Simulation summary

| crystal | symmetry | theory | computed energy gap [eV] |
|---|---|---|---|
| potassium sodium iodide K2NaI3 | Immm | DFT-HSE06 | 4.80 |
| lithium calcium bromide Li2CaBr4 | C2/m | DFT-HSE06 | 5.92 |
| cesium rubidium gold antimonide CsRbAuSb | P21/m | DFT-HSE06 | 1.50 |
| La2Mg3SiP6 | Pnma | DFT-r2SCAN | 0.42 |
| scandium tin tantalum oxide ScSnTaO6 | P42nm | DFT-HSE06 | 4.23 |
| Y5Cu2Al intermetallic | I4/mcm | DFT-r2SCAN | 0.00 |
| (N2H5)2(C2N8) | P-1 | DFT-HSE06 | 5.50 |
| AlTaO4 (aluminum orthotantalate) | I41/a | DFT-HSE06 | 5.29 |